First-principles data

ωB97X-D3(BJ) gives gaseous OH⁻ (singlet, anion of: hydroxyl radical) a O-H distance of 0.965 Å.
ωB97X-D3(BJ) gives the transition state of the gas-phase oxidative addition WCp2 + CH3OH → WH(CH3O)Cp2 (singlet path) a O-H distance (breaking bond) of 1.24 Å, a O-H Mayer bond order (breaking bond) of 0.43, a W-O distance (forming bond) of 2.23 Å, a W-O Mayer bond order (forming bond) of 0.39, a W-H distance (forming bond) of 1.82 Å and a W-H Mayer bond order (forming bond) of 0.44.
ωB97X-D3(BJ) predicts that the pre-reaction complex of the gas-phase oxidative addition RhCl(PF3)2 + CH3OH → RhH(CH3O)Cl(PF3)2 (multiplicity: singlet) has a O-H distance (bond that the reaction breaks) of 0.98 Å, a O-H Mayer bond order (bond that the reaction breaks) of 0.91, a Rh-O distance (bond that the reaction forms) of 2.16 Å, a Rh-O Mayer bond order (bond that the reaction forms) of 0.33, a Rh-H distance (bond that the reaction forms) of 2.46 Å and a Rh-H Mayer bond order (bond that the reaction forms) of 0.00.
ωB97X-D3(BJ) predicts that the gas-phase abstraction Ni(tmeda)Cl2 + OH → Ni(CH3N(CH3)CH2CHN(CH3)CH3)Cl2 + H2O (tmeda: tetramethylethylenediamine) has a O-H distance (new bond in the second product) of 0.96 Å, a O-H Mayer bond order (new bond in the second product) of 1.00 and a Hirshfeld charge on the O in the second product of -0.33 e.
ωB97X-D3(BJ) predicts that the transition state of the gas-phase oxidative addition Rh(acac) + H2O → RhH(acac)(OH) (singlet path; acac: acetylacetonate) has a O-H distance (breaking bond) of 1.48 Å, a O-H Mayer bond order (breaking bond) of 0.30, a Rh-O distance (forming bond) of 2.01 Å, a Rh-O Mayer bond order (forming bond) of 0.63, a Rh-H distance (forming bond) of 1.54 Å and a Rh-H Mayer bond order (forming bond) of 0.72.
ωB97X-D3(BJ) gives gas-phase CH3OH oxidative addition to the (acac)Rh fragment giving (acac)RhH(CH3O) (acac: acetylacetonate) a O-H distance (reacting bond in the second reactant) of 0.96 Å, a O-H Mayer bond order (reacting bond in the second reactant) of 0.98 and a Hirshfeld charge on the O in the second reactant of -0.26 e.
ωB97X-D3(BJ) gives the reactant complex of the gas-phase oxidative addition Ru(dmbd)(CO)2 + CH3OH → RuH(CH3O)(dmbd)(CO)2 (singlet; dmbd: 2,3-dimethylbutadiene) a O-H distance (bond that the reaction breaks) of 0.96 Å, a O-H Mayer bond order (bond that the reaction breaks) of 0.94, a Ru-O distance (bond that the reaction forms) of 2.28 Å, a Ru-O Mayer bond order (bond that the reaction forms) of 0.23, a Ru-H distance (bond that the reaction forms) of 2.65 Å and a Ru-H Mayer bond order (bond that the reaction forms) of 0.02.
ωB97X-D3(BJ) gives the gas-phase conversion of Ru(trimethylenemethane)(CO)2 to RuH(CH3O)(trimethylenemethane)(CO)2 by oxidative addition of CH3OH (tmm: trimethylenemethane) (remark: a species has a lower, rearranged form) a O-H distance (broken bond, in the product) of 2.36 Å, a O-H Mayer bond order (broken bond, in the product) of 0.04, a Ru-O distance (new bond in the product) of 2.03 Å, a Ru-O Mayer bond order (new bond in the product) of 0.70, a Ru-H distance (new bond in the product) of 1.66 Å and a Ru-H Mayer bond order (new bond in the product) of 0.54.
ωB97X-D3(BJ) predicts that the transition state of the gas-phase oxidative addition Ru(C2H5)Cp(CO) + CH3OH → RuH(C2H5)(CH3O)Cp(CO) (singlet path) has a O-H distance (breaking bond) of 1.52 Å, a O-H Mayer bond order (breaking bond) of 0.21, a Ru-O distance (forming bond) of 2.11 Å, a Ru-O Mayer bond order (forming bond) of 0.55, a Ru-H distance (forming bond) of 1.58 Å and a Ru-H Mayer bond order (forming bond) of 0.66.
ωB97X-D3(BJ) predicts that the homogeneous gas reaction SiH3N(CH3)2 + OH → SiH2N(CH3)2 + H2O (abstraction route) has a O-H distance (new bond in the second product) of 0.96 Å, a O-H Mayer bond order (new bond in the second product) of 1.00 and a Hirshfeld charge on the O in the second product of -0.33 e.
ωB97X-D3(BJ) gives the gas-phase oxidative addition MoCp(CO)(NO) + H2O → MoHCp(OH)(CO)(NO) a O-H distance (reacting bond in the second reactant) of 0.96 Å, a O-H Mayer bond order (reacting bond in the second reactant) of 1.00 and a Hirshfeld charge on the O in the second reactant of -0.33 e.
PBE0-D3(BJ) gives gaseous H2O a O-H distance of 0.96 Å.
ωB97X-D3(BJ) predicts that the reactant complex of the gas-phase oxidative addition Ir(EtCp) + CH3OH → IrH(CH3O)(EtCp) (triplet) has a O-H distance (bond that the reaction breaks) of 0.96 Å, a O-H Mayer bond order (bond that the reaction breaks) of 0.95, a Ir-O distance (bond that the reaction forms) of 2.16 Å, a Ir-O Mayer bond order (bond that the reaction forms) of 0.31, a Ir-H distance (bond that the reaction forms) of 2.63 Å and a Ir-H Mayer bond order (bond that the reaction forms) of 0.00.
ωB97X-D3(BJ) gives the gas-phase oxidative addition Ru(cymene) + H2O → RuH(cymene)(OH) (cymene: p-cymene) a O-H distance (reacting bond in the second reactant) of 0.96 Å, a O-H Mayer bond order (reacting bond in the second reactant) of 1.00 and a Hirshfeld charge on the O in the second reactant of -0.33 e.
ωB97X-D3(BJ) predicts that the transition state of the gas-phase oxidative addition Rh(C2H4)2(acac) + H2O → RhH(C2H4)2(acac)(OH) (singlet path; acac: acetylacetonate) has a O-H distance (breaking bond) of 1.42 Å, a O-H Mayer bond order (breaking bond) of 0.29, a Rh-O distance (forming bond) of 2.04 Å, a Rh-O Mayer bond order (forming bond) of 0.63, a Rh-H distance (forming bond) of 1.73 Å and a Rh-H Mayer bond order (forming bond) of 0.28.
ωB97X-D3(BJ) gives the transition state of the gas-phase oxidative addition Ir(CH2CHCH2)(CO)3 + H2O → IrH(CH2CHCH2)(OH)(CO)3 (singlet path) a O-H distance (breaking bond) of 1.40 Å, a O-H Mayer bond order (breaking bond) of 0.37, a Ir-O distance (forming bond) of 2.14 Å, a Ir-O Mayer bond order (forming bond) of 0.49, a Ir-H distance (forming bond) of 1.66 Å and a Ir-H Mayer bond order (forming bond) of 0.54.
ωB97X-D3(BJ) gives gaseous OH⁺ (triplet, cation of: hydroxyl radical) a O-H distance of 1.038 Å.
ωB97X-D3(BJ) predicts that the oxidative-addition pathway from Rh(acac)(CO) + CH3OH to RhH(CH3O)(acac)(CO) in the gas phase (acac: acetylacetonate) (remark: a species has a lower, rearranged form) has a O-H distance (broken bond, in the product) of 2.63 Å, a O-H Mayer bond order (broken bond, in the product) of 0.03, a Rh-O distance (new bond in the product) of 1.94 Å, a Rh-O Mayer bond order (new bond in the product) of 0.81, a Rh-H distance (new bond in the product) of 1.50 Å and a Rh-H Mayer bond order (new bond in the product) of 0.97.
ωB97X-D3(BJ) predicts that the abstraction SiH3N(CH3)2(g) + O(g) → SiH2N(CH3)2(g) + OH(g) has a O-H distance (new bond in the second product) of 0.98 Å, a O-H Mayer bond order (new bond in the second product) of 0.99 and a Hirshfeld charge on the O in the second product of -0.17 e.
ωB97X-D3(BJ) predicts that the transition state of the gas-phase oxidative addition RhCp + CH3OH → RhH(CH3O)Cp (singlet path) has a O-H distance (breaking bond) of 1.30 Å, a O-H Mayer bond order (breaking bond) of 0.41, a Rh-O distance (forming bond) of 2.09 Å, a Rh-O Mayer bond order (forming bond) of 0.39, a Rh-H distance (forming bond) of 1.63 Å and a Rh-H Mayer bond order (forming bond) of 0.56.
ωB97X-D3(BJ) gives the gas-phase reaction CH3CH2OH + Si(O)(OSiH3)3 → CH2CH2OH + Si(OH)(OSiH3)3 (second reactant: a molecular model of a non-bridging oxygen, which is an Si-O radical; surface modeled: silica) a O-H distance (new bond in the second product) of 0.96 Å, a O-H Mayer bond order (new bond in the second product) of 0.93 and a Hirshfeld charge on the O at the reaction site in the second product of -0.31 e.
ωB97X-D3(BJ) predicts that the transition state of the gas-phase oxidative addition Ir(C2H4)(acac) + H2O → IrH(C2H4)(acac)(OH) (singlet path; acac: acetylacetonate) has a O-H distance (breaking bond) of 1.40 Å, a O-H Mayer bond order (breaking bond) of 0.31, a Ir-O distance (forming bond) of 2.07 Å, a Ir-O Mayer bond order (forming bond) of 0.67, a Ir-H distance (forming bond) of 1.59 Å and a Ir-H Mayer bond order (forming bond) of 0.71.
ωB97X-D3(BJ) gives the pre-reaction complex of the gas-phase oxidative addition RhCl(CO)2 + H2O → RhH(OH)Cl(CO)2 (multiplicity: singlet) a O-H distance (bond that the reaction breaks) of 0.98 Å, a O-H Mayer bond order (bond that the reaction breaks) of 0.91, a Rh-O distance (bond that the reaction forms) of 2.16 Å, a Rh-O Mayer bond order (bond that the reaction forms) of 0.35, a Rh-H distance (bond that the reaction forms) of 2.44 Å and a Rh-H Mayer bond order (bond that the reaction forms) of 0.00.
ωB97X-D3(BJ) gives the gas-phase oxidative addition MoCp(CO)(NO) + CH3OH → MoH(CH3O)Cp(CO)(NO) a O-H distance (broken bond, in the product) of 3.48 Å, a O-H Mayer bond order (broken bond, in the product) of 0.00, a Mo-O distance (new bond in the product) of 2.00 Å, a Mo-O Mayer bond order (new bond in the product) of 0.87, a Mo-H distance (new bond in the product) of 1.70 Å and a Mo-H Mayer bond order (new bond in the product) of 0.76.